Computed values

Q: What does DFT (r2SCAN) give for tetragonal Ti₂NbN₃ (I4/mmm)?
A: The DOS near EF (about ±0.4 eV) is 0.423 states/eV per atom.

Task: estimate the DFT (PBE) result for a Sb-on-W substitution in WC-type WN (5.56% Sb doping).
Answer: DOS near EF (about ±0.4 eV) 0.421 states/eV per atom

Task: estimate the DFT (r2SCAN) result for an O-on-N substitution in rhombohedral Ti₂CN (R3̄m) (1 of 7 replaced).
Answer: DOS near EF (about ±0.4 eV) 0.319 states/eV per atom

Q: What does PW91 give for orthorhombic CuAl₇ (Cmmm)?
A: The DOS near EF (about ±0.4 eV) is 0.372 states/eV per atom.

Task: estimate the BLYP result for the neutral As vacancy (next to 1 Al and 3 Ga) in trigonal GaAlNAs (P3m1) (supercell size: 32 atoms) (remark: doubtful).
Answer: DOS near EF (about ±0.4 eV) 0.219 states/eV per atom

Task: estimate the vdW-DF-C09 result for S substituting for I (site 1 of 2) in Sc8P3I3 (P-1) (1 in 6).
Answer: DOS near EF (about ±0.4 eV) 0.713 states/eV per atom

Task: estimate the DFT (PBE) result for trigonal Mn₂P₂As₃Cl₃ (P31m).
Answer: DOS near EF (about ±0.4 eV) 0.212 states/eV per atom, spin polarization near the Fermi level 17.06 % and highest spin moment of any atom 3.899 μB

Q: What does PBE+D3 give for Se substituting for Te (site 1 of 2) in Te (P4/mmm) (12.5% Se)?
A: The DOS near EF (about ±0.4 eV) is 0.562 states/eV per atom.

Q: What does DFT (PBEsol) give for a neutral Si-on-Sn antisite defect in trigonal Si₂GeSn (P3m1) (supercell size: 36 atoms)?
A: The DOS near EF (about ±0.4 eV) is 0.085 states/eV per atom.

Q: What does DFT (PBE) give for Zr3Ti3NiAl2 (Amm2)?
A: The DOS near EF (about ±0.4 eV) is 1.092 states/eV per atom.

Q: What does optB88-vdW give for a B-on-C substitution (site 1 of 2) in monoclinic Si₃CGe₂ (Cm) (1 of 6 replaced)?
A: The DOS near EF (about ±0.4 eV) is 0.109 states/eV per atom.

Q: What does DFT (PBEsol) give for Ti3Co3Si2Ge (P-6)?
A: The DOS near EF (about ±0.4 eV) is 0.740 states/eV per atom.

Q: What does DFT (PBE) give for Sb substituting for In in LaIn3 (Pm-3m) (16.7% Sb)?
A: The DOS near EF (about ±0.4 eV) is 0.572 states/eV per atom.

Task: estimate the DFT (PBE) result for Ti substituting for Ta (site 2 of 2) in ZrTa4C5 (C2/m) (1 in 12).
Answer: DOS near EF (about ±0.4 eV) 0.289 states/eV per atom

Q: What does r2SCAN+D3(BJ) give for a Ge-on-N substitution in hexagonal AcN (P6₃mc) (1 of 24 replaced)?
A: The DOS near EF (about ±0.4 eV) is 0.271 states/eV per atom.

Q: What does optB88-vdW give for cubic perovskite SrNbO3 (Pm-3m)?
A: The DOS near EF (about ±0.4 eV) is 0.240 states/eV per atom.

Task: estimate the DFT (PBEsol) result for neutral interstitial C in fluorite-type Al₂Cu (Fm3̄m) (supercell size: 24 atoms).
Answer: DOS near EF (about ±0.4 eV) 0.295 states/eV per atom

Task: estimate the DFT (PBE) result for NbGe2 (P6222).
Answer: DOS near EF (about ±0.4 eV) 0.369 states/eV per atom, isotropic shear modulus μ (Hill approximation) 107.1 GPa, Hill Young's modulus EH 257.2 GPa, single-crystal elastic constant C11 269.8 GPa, single-crystal elastic constant C12 68.55 GPa and single-crystal elastic constant C13 63.42 GPa

Task: estimate the DFT (PBEsol) result for In substituting for Li in LiMg2Pt (R-3m) (under +2% of biaxial strain in the (111) plane, 1 in 8).
Answer: DOS near EF (about ±0.4 eV) 0.350 states/eV per atom

Q: What does RPBE give for a C-on-N substitution (next to 1 Sc and 5 Ti) in orthorhombic ScTi₃N₄ (Cmmm) (25% C doping)?
A: The DOS near EF (about ±0.4 eV) is 0.310 states/eV per atom.

Task: estimate the DFT (PBE) result for triclinic CoNiSi₄ (P1̄).
Answer: DOS near EF (about ±0.4 eV) 0.186 states/eV per atom

Task: estimate the LAK result for monoclinic Nb₃AsP₂ (Cm).
Answer: DOS near EF (about ±0.4 eV) 0.234 states/eV per atom

Q: What does vdW-DF-cx give for CuIn2O4 (I41/amd)?
A: The DOS near EF (about ±0.4 eV) is 0.578 states/eV per atom, the spin polarization near the Fermi level is -54.30 % and the highest spin moment of any atom is 0.549 μB.

Task: estimate the DFT-LDA result for trigonal InGa₂SbAs₂ (P3m1) (remark: doubtful).
Answer: DOS near EF (about ±0.4 eV) 0.046 states/eV per atom

Q: What does DFT (PBEsol) give for Si substituting for Ga in theta-CuGa2 (P4/mmm) (1 in 16)?
A: The DOS near EF (about ±0.4 eV) is 0.267 states/eV per atom.

Task: estimate the DFT-LDA result for a Ge-on-Sn substitution (3-fold site) in rhombohedral MgAu₂PbSn₂ (R3m) (25% Ge doping).
Answer: DOS near EF (about ±0.4 eV) 0.391 states/eV per atom

Q: What does DFT (PBEsol) give for a Li-on-Cd substitution in rocksalt CdO (1 of 16 replaced)?
A: The DOS near EF (about ±0.4 eV) is 0.415 states/eV per atom.

Q: What does DFT (PBE) give for hexagonal Pd₂Ge (P6̄2m)?
A: The DOS near EF (about ±0.4 eV) is 0.246 states/eV per atom.

Q: What does DFT (PBE) give for monoclinic PtNi₄ (C2/m)?
A: The DOS near EF (about ±0.4 eV) is 1.506 states/eV per atom, the spin polarization near the Fermi level is -66.08 % and the highest spin moment of any atom is 0.753 μB.

Task: estimate the rSCAN result for a La-on-Ba substitution in tetragonal BaPd₂P₂ (P4/mmm) (25% La doping).
Answer: DOS near EF (about ±0.4 eV) 0.294 states/eV per atom

Q: What does DFT (PBEsol) give for MnNi3O4 (P2/m)?
A: The DOS near EF (about ±0.4 eV) is 0.416 states/eV per atom and the highest spin moment of any atom is 3.686 μB.

Q: What does SCAN give for rhombohedral Li₂Si (R3̄m)?
A: The DOS near EF (about ±0.4 eV) is 0.181 states/eV per atom.